Computed values

formula	system	method	remark	shortest bond length Zn-O [Å]	longest bond length Zn-O [Å]
amorphous InGaZnO4 with 6.9 OH per nm²	surface Zn atom (bonded to 4 O; 2.6 Å below the adsorbate-free surface's top heavy atom; one of 2 alike) beside reacted SiMe3Cl (split into C3H9Si (on O) and Cl (on In)), coverage 0.86 per nm²	r²SCAN+rVV10	one small patch, and a learned potential made the glass; the surface is metastable, as it has a lower form; other products may be lower	1.88	2.00